Computed values

Formula, Symmetry, experiment, Method, Formation energy [eV per atom]
KLiB2O4, Pmn21, -, HSE06, -2.38
ScMn2NaO4, "Cmmm, no. 65", -, r²SCAN+U, -2.57
AuLiO2, "Immm, no. 71", -, r²SCAN+rVV10, -0.85
LiFe4RuO8, C2/m, -, r²SCAN+U, -1.66
NiBe2O4, "R-3m, no. 166", -, r²SCAN+rVV10, -2.04
Ti3Mn3O8, "Imm2, no. 44", -, r²SCAN+U, -2.66
GaCl, "Fm-3m, no. 225", -, r²SCAN+U+rVV10, -0.65
As4S4·2H2O, "C2, no. 5", -, r²SCAN+D4, -0.49
MgKBr3, "Pm-3m, no. 221", -, HSE06, -1.70
NaV2SiO6, C2, -, r²SCAN+U, -2.64
TlNi2Se2, I4/mmm, -, r2SCAN, -0.31
CaSiP2, "I-42d, no. 122", -, HSE06, -0.75
KFe(SO4)2·H2O, "P21/m, no. 11", -, r²SCAN+rVV10, -1.61
TlRbTe2, "I-4, no. 82", -, r2SCAN, -0.65
ThOF2, "P63/mmc, no. 194", "ThOF2 (phase not stated): formation enthalpy -1665.2 kJ/mol, or -4.3147 eV/atom (298 K)", PBE, -3.98
VCdLiF6, "P-31c, no. 163", -, r²SCAN+U, -2.97